HfZrO<sub>4</sub> (space group Pc, No. 7), complex of yttrium incorporated on the zirconium sublattice and fluorine incorporated on the oxygen sublattice, polar orthorhombic phase, Hf and Zr in alternate (001) planes, charge +1, spin 1/2, on the O site with 1 Hf and 2 Zr at a mean 2.11 Å, about C1 symmetry, nucleus: Hf with 7 O at 2.09 to 2.24 Å, 2.12 Å from the atom with the most spin by HSE06 (remark: a lower, rearranged state exists; the isotropic part lacks core polarization) → isotropic ¹⁷⁷Hf hyperfine coupling a -18.8 MHz, axial ¹⁷⁷Hf hyperfine coupling b (A∥ = a + 2b) -0.63 MHz
monoclinic ZrO<sub>2</sub> (space group P2<sub>1</sub>/c, No. 14), tin incorporated on the zirconium sublattice, total spin moment of 1 μB in the -1 charge state and 0 μB in the -2 charge state by DD-r2SCAN (remark: one charge is never the lowest (negative U); such values missed their lab check) → relaxation energy (charge -1, from the geometry of charge -2) 1.19 eV, Huang Rhys factor (charge -1, from the geometry of charge -2) 25, effective phonon energy (charge -1, along the -1/-2 configuration coordinate) 43 meV, relaxation energy (charge -2, from the geometry of charge -1) 1.07 eV, Huang Rhys factor (charge -2, from the geometry of charge -1) 23, effective phonon energy (charge -2, along the -1/-2 configuration coordinate) 41 meV